Calculations on an N atom (bonded to 6 Ti at 2.13 to 2.17 Å; 3.0 Å from the defect's centre; 3.5 Å into the electrode from the electrode's outer plane that the polarization points towards) at O on N's site (3.5 Å into the electrode from the electrode's outer plane that the polarization points towards) in a stack of TiN(111)/orthorhombic Hf0.5Zr0.5O2/TiN(111) stack with LAK ΔSCF on r2SCAN geometries (remark: atoms' shifts narrowly missed their lab check; one small model of the interface; the stack's own moments are left out) yield a N 1s XPS peak position in binding energy (E_F = 0, calibrated to one measured peak) of 397.05 eV and a N 1s XPS chemical shift from the mean line of the electrode interior in the defect-free stack of 0.06 eV.
With RPBE ΔSCF on r2SCAN+rVV10 geometries, we obtain for a surface N atom (bonded to 5 Ti, and to Ti of the adsorbate; level with the adsorbate-free surface's top heavy atom) beside the adsorbed product of the step Ti(OiPr)4 → Ti(OiPr)3* + OiPr* on bare TiN(100) surface (θ = 0.86 nm⁻²) (remark: its lab check passed, but had no case like this; not fully relaxed in its magnetic state; the product may have lower forms; the hole is probably overscreened in this small cell) a BE(N 1s) relative to the Fermi edge with single-line experimental calibration of 397.50 eV and a XPS chemical shift of N 1s from the substrate component of 0.29 eV.
With PBEsol ΔSCF on r2SCAN+rVV10 geometries, we obtain for an N atom (in NH; bonded to H, and to 4 Ta of the surface) of the adsorbed product of the step NH2* → NH* + H* (earlier: NH2 is adsorbed alone) on pristine tantalum (110) substrate (θ = 0.81 nm⁻²) (remark: the product may have lower forms) a BE(N 1s) relative to the Fermi edge with single-line experimental calibration of 397.53 eV.
Calculations on an N atom (in C16H40N4Ta, which has no bond to the surface; bonded to 2 C and Ta; one of 2 alike) of reacted Ta(NtBu)(NEt2)3 (turned into C16H40N4Ta (with H from the slab, with no bond to the surface)) on (0001) face of beta-Si3N4 bearing 6.0 OH and 6.0 NH species per square nanometre (θ = 0.67 nm⁻²) with PBEsol ΔSCF on r2SCAN+rVV10 geometries (remark: its lab check passed, but had no case like this; the surface is metastable, as it has a lower form; other products may be lower) yield a BE(N 1s) relative to E_vac of the surface prior to adsorption (single-line experimental calibration) of 404.09 eV and a XPS chemical shift of N 1s from the substrate component of 1.17 eV.
With PBEsol ΔSCF on r2SCAN+rVV10 geometries, we obtain for an N atom (in C4H10NSi; bonded to 2 C and Si) of reacted SiMe2(NMe2)2 (split into C4H10NSi (on Ti), 2 × H (on Ti) and C2H6N (on Ti)) on bare Ti(0001) (coverage 0.84 per nm²) (remark: its lab check passed, but had no case like this; other products may be lower; the hole is probably overscreened in this small cell) a BE(N 1s) relative to the Fermi edge with single-line experimental calibration of 399.00 eV.
Calculations on an N atom (bonded to 2 C and Zr; N-C 1.45 Å, N-Zr 2.08 Å) of intact adsorbed Zr(NMe2)4 on pristine copper (111) substrate (θ = 0.67 nm⁻²) with PBEsol ΔSCF on r2SCAN+rVV10 geometries (remark: its lab check passed, but had no case like this; the hole is probably overscreened in this small cell; a charge-transfer final state, so the main line may lie higher) yield a BE(N 1s) relative to the Fermi edge with single-line experimental calibration of 398.09 eV.
With LAK ΔSCF on r2SCAN geometries, we obtain for an N atom (bonded to 4 Ti at 2.05 to 2.10 Å and 1 La at 2.52 Å; bonded to the added La; in the electrode's outer plane) at La on Ti's site (1.0 Å outside the electrode's outer plane) in a stack of metal-insulator-metal stack of monoclinic (010) HfO2 with (001) TiN electrodes (remark: atoms' shifts narrowly missed their lab check; one small model of the interface; the stack has a lower, rebuilt form; includes a wider rearrangement of the stack) a N 1s XPS peak position in binding energy (E_F = 0, calibrated to one measured peak) of 396.27 eV and a N 1s XPS chemical shift from the mean line of the electrode interior in the defect-free stack of -0.69 eV.
Calculations on an N atom (in a molecule with no bond to the surface; bonded to C and W; one of 2 alike) of intact adsorbed W(NtBu)2(NMe2)2 on SiO2(101) (α-cristobalite, single SiOH: 4.9 nm⁻²) (θ = 0.61 nm⁻²) with HSE06 ΔSCF on r2SCAN+rVV10 geometries (remark: its lab check passed, but had no case like this) yield a BE(N 1s) relative to E_vac of the surface prior to adsorption (single-line experimental calibration) of 402.78 eV.
With r2SCAN ΔSCF on r2SCAN+rVV10 geometries, we obtain for a surface N atom (bonded to 3 Al, and to B of the adsorbate; 0.1 Å above the adsorbate-free surface's top heavy atom) beside reacted BF3 (split into BF2 (on Al and N) and F (on Al)) on bare AlN(10-10) surface (θ = 1.08 nm⁻²) (remark: its lab check passed, but had no case like this; other products may be lower) a BE(N 1s) relative to E_vac of the surface prior to adsorption (single-line experimental calibration) of 402.84 eV, a XPS chemical shift of N 1s from the substrate component of 1.73 eV, a N 1s initial-state shift vs. the substrate line of 1.09 eV and a screening component of the substrate-referenced nitrogen 1s binding-energy shift of 0.64 eV.
With RPBE ΔSCF on r2SCAN+rVV10 geometries, we obtain for an N atom (bonded to C and W) of intact adsorbed W(NtBu)2(NMe2)2 on adsorbate-free cubic-phase TaN(100) with structural distortion (θ = 0.65 nm⁻²) (remark: its lab check passed, but had no case like this; the thin slab distorts; the surface is metastable, as it has a lower form; the slab is probably too thin, so it may be 0.4 eV off; at best metastable, as a reacted form is lower; a bond of the surface opens) a BE(N 1s) relative to the Fermi edge with single-line experimental calibration of 396.86 eV and a XPS chemical shift of N 1s from the substrate component of -1.59 eV.
With RPBE ΔSCF on r2SCAN+rVV10 geometries, we obtain for an N atom (bonded to 2 H and N) of intact adsorbed N2H4 on pristine aluminum (111) substrate (θ = 0.91 nm⁻²) (remark: its lab check passed, but had no case like this) a BE(N 1s) relative to the Fermi edge with single-line experimental calibration of 400.20 eV.
Calculations on an N atom (in C2H6N; bonded to 2 C, and to Ti of the surface) of reacted Hf(NMe2)4 (split into C6H18HfN3 (on O and Ti) and C2H6N (on Ti)) on bare (110) surface of rutile TiO2 (θ = 0.87 nm⁻²) with r2SCAN ΔSCF on r2SCAN+rVV10 geometries (remark: its lab check passed, but had no case like this; other products may be lower) yield a BE(N 1s) relative to E_vac of the surface prior to adsorption (single-line experimental calibration) of 403.69 eV.
With PBEsol ΔSCF on r2SCAN+rVV10 geometries, we obtain for an N atom (bonded to 2 C and Ta) of intact adsorbed Ta(NtBu)(NEt2)3 on pristine iridium (111) substrate (θ = 0.63 nm⁻²) (remark: its lab check passed, but had no case like this) a BE(N 1s) relative to the Fermi edge with single-line experimental calibration of 397.93 eV.
With HSE06 ΔSCF on r2SCAN+rVV10 geometries, we obtain for an N atom (bonded to 3 H, and to Ga of the surface; donating an H bond to N) of intact adsorbed NH3 on bare GaN(10-10) (coverage 1.01 per nm²) (remark: its lab check passed, but had no case like this) a BE(N 1s) relative to E_vac of the surface prior to adsorption (single-line experimental calibration) of 405.73 eV and a XPS chemical shift of N 1s from the substrate component of 3.95 eV.
With HSE06 ΔSCF on r2SCAN+rVV10 geometries, we obtain for an N atom (bonded to 2 N, and to Zr of the surface) of intact adsorbed benzotriazole on pristine monoclinic ZrO2(-111) (θ = 0.75 nm⁻²) (remark: its lab check passed, but had no case like this; less sure, as electrons probably drifted into a level that the hole pulls down) a BE(N 1s) relative to E_vac of the surface prior to adsorption (single-line experimental calibration) of 407.04 eV.
With r2SCAN ΔSCF on r2SCAN+rVV10 geometries, we obtain for an N atom (in a molecule with no bond to the surface; bonded to C and N; accepting an H bond from O) of intact adsorbed 1,2,4-triazole on Si(100)(2×1) with 0.5 ML OH and 0.5 ML H paired on each dimer, with OH confined to one side of the row (θ = 0.85 nm⁻²) (remark: the surface is metastable, as it has a lower form) a BE(N 1s) relative to E_vac of the surface prior to adsorption (single-line experimental calibration) of 404.65 eV.
Calculations on an N atom (bonded to 2 N, and to W of the surface) of intact adsorbed benzotriazole on bare W(110) (coverage 0.88 per nm²) with PBEsol ΔSCF on r2SCAN+rVV10 geometries (remark: its lab check passed, but had no case like this) yield a BE(N 1s) relative to the Fermi edge with single-line experimental calibration of 399.31 eV.
Calculations on an N atom (bonded to 2 H and N, and to Si of the surface) of intact adsorbed N2H4 on bare Si0.5Ge0.5(100), with buckled dimers (p(2×2)) (coverage 0.82 per nm²) with PBEsol ΔSCF on r2SCAN+rVV10 geometries (remark: one random arrangement of the alloy) yield a BE(N 1s) relative to E_vac of the surface prior to adsorption (single-line experimental calibration) of 406.85 eV.
With r2SCAN ΔSCF on HSE06 geometries, we obtain for an added N atom (bonded to 1 O at 1.51 Å, 1 Ga at 1.93 Å, 1 Zn at 2.14 Å and 1 Hf at 2.34 Å; 0.2 Å into the amorphous HfO2 from the interface) at an O vacancy with added N (charge +1; 0.2 Å into the amorphous HfO2 from the interface) in a stack of a-HfO2/a-InGaZn4O7 stack (remark: atoms' shifts narrowly missed their lab check; one small model of the interface) a core-level N 1s binding energy (on a scale that puts the mean O 1s line of the amorphous HfO2 at 531 eV, calibrated to one measured line of each element) of 399.68 eV.
With HSE06 ΔSCF on r2SCAN+rVV10 geometries, we obtain for an N atom (in C8H21N2Si; bonded to H, C and Si, and to Cu of the surface) of reacted SiH2(NHtBu)2 (split into C8H21N2Si (on Cu and O) and OH (with O from the slab, with no bond to the surface)) on bare Cu2O(111) surface (θ = 0.81 nm⁻²) (remark: its lab check passed, but had no case like this; another termination may be more stable; the surface is metastable, as it has a lower form; includes a rearrangement of the slab; other products may be lower) a BE(N 1s) relative to E_vac of the surface prior to adsorption (single-line experimental calibration) of 404.66 eV.
Calculations on an N atom (in C12H29N3Ta; bonded to 2 C and Ta; one of 2 alike) of the adsorbed product of the step O-H* + Ta(NtBu)(NEt2)3 → O-Ta(NtBu)(NEt2)2* + HNEt2 on OH-terminated amorphous Ta2O5 (4.7 OH nm⁻²) (θ = 0.79 nm⁻²) with r2SCAN ΔSCF on r2SCAN+rVV10 geometries (remark: its lab check passed, but had no case like this; one small patch, and a learned potential made the glass; the surface is metastable, as it has a lower form; the product may have lower forms) yield a BE(N 1s) relative to E_vac of the surface prior to adsorption (single-line experimental calibration) of 401.77 eV.
With r2SCAN ΔSCF on r2SCAN+rVV10 geometries, we obtain for an N atom (bonded to H and 2 C, and to Hf of the surface; donating an H bond to F) of intact adsorbed HNMe2 on amorphous HfO2 bearing 6.7 fluorine atoms per square nanometer (θ = 0.84 nm⁻²) (remark: its lab check passed, but had no case like this; one small patch, and a learned potential made the glass; the surface is metastable, as it has a lower form; a bond of the surface opens) a BE(N 1s) relative to E_vac of the surface prior to adsorption (single-line experimental calibration) of 405.78 eV.
Calculations on an N atom (bonded to 6 Ti at 2.09 to 2.17 Å; 2.9 Å from the defect's centre; 2.1 Å into the electrode from the electrode's outer plane against the amorphous HfO2) at O on N's site (in the electrode's outer plane against the amorphous HfO2) in a stack of HfO2/SiO2 (both amorphous) between (001)-oriented TiN electrodes with O added at an areal density of 1.7 nm⁻² with PBEsol ΔSCF on r2SCAN geometries (remark: atoms' shifts narrowly missed their lab check; one small model of the interface; the stack has a lower, rebuilt form) yield a N 1s XPS peak position in binding energy (E_F = 0, calibrated to one measured peak) of 397.53 eV, a N 1s XPS chemical shift from the mean line of the electrode interior in the defect-free stack of 0.13 eV, an initial-state component of the N 1s binding-energy shift, referenced to the average peak position inside the electrode in the defect-free structure of 0.09 eV and a final-state shift ΔE_final(N 1s) from the defect-free electrode-interior average of 0.04 eV.
With PBEsol ΔSCF on r2SCAN+rVV10 geometries, we obtain for an N atom (in C8H24N4Ta; bonded to 2 C and Ta; N-C 1.44 to 1.46 Å, N-Ta 2.10 Å; one of 2 alike) of the adsorbed product of the step O-H* + Ta(NMe2)5 → O-Ta(NMe2)4* + HNMe2 on hydroxylated wz-ZnO(0001) (5.6 μ-OH nm⁻²) (θ = 0.92 nm⁻²) (remark: its lab check passed, but had no case like this; the slab has an unscreened polarization field; the slab's own field lowers the top's lines by roughly 0.2 eV against the substrate's; the product may have lower forms) a BE(N 1s) relative to E_vac of the surface prior to adsorption (single-line experimental calibration) of 400.55 eV.